| Compound | Symmetry | Case | experimental value | Functional | Remark | Result |
|---|---|---|---|---|---|---|
| Ag8Al6RhHfF32 | #2 | (-121) surface | - | DFT-r2SCAN | may be polar | surface energy per unit area 0.54 J/m2 |
| YPbGe2 | #63 | (010) surface | - | DFT (LDA) | - | WF 4.06 eV |
| Mg2Hf5B8 | #164 | - | - | DFT-r2SCAN | - | net magnetization 0.00 Bohr magnetons per atom |
| SrMg2N2 | #164 | (01-11) surface | - | r2SCAN+rVV10 | - | ionisation energy 3.07 eV |
| Na2Ti3Te2 | #139 | - | - | r2SCAN+rVV10 | - | layer exfoliation energy 46.0 meV/Å^2; exfoliation energy per unit area without the van der Waals term 38.9 meV/Å^2 |
| MgHfGe3O9 | #2 | - | - | DFT-r2SCAN | - | theoretical minimum direct energy gap 3.30 eV |
| HfAl2 | I41/amd | (114) surface | - | DFT-r2SCAN | - | WF 4.17 eV |
| A-lanthanum sesquioxide | - | - | formation enthalpy = -428.7 kcal/mol (hexagonal, 298.15 K) | r2SCAN+rVV10 | - | ΔEf -3.75 eV atom⁻¹ |
| Cd2GeTe4 | #111 | (101) surface | - | r2SCAN+rVV10 | - | surface energy per unit area 0.47 J/m2 |
| ZrVB4 | #55 | (041) surface | - | DFT-r2SCAN | - | WF 4.32 eV |
| CaHf2ZrN4 | #194 | - | - | DFT-r2SCAN | - | shear modulus μ 163 GPa; Young's modulus 392 GPa |
| LaBiO4 | #15 | element: O | - | DFT-r2SCAN | - | surface V_O formation energy 0.15 eV |
| La2Cr2Co12Si3 | #166 | - | - | DFT-r2SCAN | - | ΔEf -0.10 eV atom⁻¹ |
| Nb2Mo2MnBeAlSi | #69 | element: H | - | DFT-r2SCAN | - | mean binding energy of hydrogen atoms in the host's interstices 0.07 eV; volumetric swelling on hydrogen uptake 1.6 %; number of H atoms inserted per formula unit 1 |
| BeAs2O6 | #5 | - | - | DFT-HSE06 | - | theoretical energy gap 5.33 eV |
| Al16Sb19 | #146 | - | - | r2SCAN+rVV10 | - | mass density 4.37 g/cm^3; formation energy ΔEcp relative to the most competing phases 34 meV/atom; cohesive energy 3.41 eV atom⁻¹ |
| orthorhombic dimanganese boride | - | (001) surface | - | DFT-r2SCAN | - | surface energy per unit area 2.78 J/m2 |
| Mn8CoNiPt6 | #65 | (001) surface | - | DFT-r2SCAN | - | surface energy per unit area 2.00 J/m2 |
| Hf6Co16Ga7 | #225 | - | - | DFT-r2SCAN | - | mass density 10.70 g/cm^3; formation energy ΔEcp relative to the most competing phases 74 meV/atom; cohesive energy 4.93 eV atom⁻¹; DOS(EF) 0.68 per eV per atom |
| SbAsO3 | Cc | - | - | r2SCAN+rVV10 | - | theoretical energy gap 3.83 eV |
| CoRh2 | #71 | - | - | DFT-r2SCAN | - | average volume per atom 13.2 Å³ per atom |
| CuPdVO6 | #113 | - | - | r2SCANh | - | net magnetization 0.00 Bohr magnetons per atom |
| BaSr3HfSnO7S | #12 | - | - | DFT-r2SCAN | - | theoretical energy gap 3.78 eV |
| CuZrNS | #166 | - | - | DFT-r2SCAN | - | incompressibility 147 GPa |
| Zr4N5 | #12 | - | - | DFT-r2SCAN | - | shear modulus μ 96 GPa; Young's modulus 241 GPa |
| CuMg6Ni11O18 | #2 | - | - | r2SCAN+U | - | incompressibility 194 GPa |
| Ni4TiGe3O12 | #148 | - | - | DFT-r2SCAN | - | mass density 5.93 g/cm^3; formation energy ΔEcp relative to the most competing phases 42 meV/atom; cohesive energy 5.23 eV atom⁻¹ |
| KXe34Cl | #187 | (11-20) surface | - | r2SCAN+rVV10 | - | surface energy per unit area 0.09 J/m2 |
| Na7MgScGe4Se12 | #3 | - | - | DFT-HSE06 | - | theoretical energy gap 2.91 eV |
| TaNb2Ni9 | #139 | (116) surface, nonmagnetic calculation | - | DFT-r2SCAN | - | surface energy per unit area 2.46 J/m2 |
| CsHf6Zr3N12 | #157 | - | - | DFT-r2SCAN | - | shear modulus μ 32 GPa; Young's modulus 86 GPa |
| MgZnTaN3 | #9 | - | - | DFT-HSE06 | - | theoretical energy gap 4.00 eV |